Simulation summary

crystal & symmetry & functional & V/N [Å^3/atom] \\
\hline
tetragonal ordered Hf$_{0.8}$Ti$_{0.2}$N & I4/m & DFT (PBEsol) & 11 \\
Pd5Sn & R32 & hybrid DFT (HSE06) & 16 \\